Computed values

With MACE-MPA-0 (machine-learned potential), we obtain for PtCuAl4 (P4/mmm) a mean atomic volume of 17.1 Å³ per atom.